DFT results

Ga$_{4}$Al$_{2}$P$_{3}$As$_{3}$ (Cm, monoclinic) by SevenNet-0 (machine-learned potential) => longitudinal wave velocity of the polycrystalline aggregate 5.269 km s⁻¹, transverse acoustic velocity v$_{T}$ in polycrystalline form 2.763 km s⁻¹, Debye temperature (elastic) 327.4 K
MgCdZnS3 (P3m1), Te substituting for S (next to 3 Cd and 3 Zn), 1 in 12 by PET-OMat-S+D3(BJ) (machine-learned potential) => substitution energy E$_{sub}$ 1.4 eV
ordered AlSe$_{0.25}$S$_{0.75}$ (P3m1, trigonal), neutral missing aluminum atom (VAl) (site 3 of 4), 32-atom cell by PBEsol+D3 (remark: doubtful) => net spin magnetisation per cell 0.000 Bohr magnetons, largest atomic spin magnetic moment 0.000 Bohr magnetons
NiPtFe$_{2}$ (Pmmm, orthorhombic), (110) surface plane, 8.5 Å film by optB88-vdW (remark: doubtful: it includes the strain energy of another functional's geometry) => surface energy per unit area 2.3 J/m^2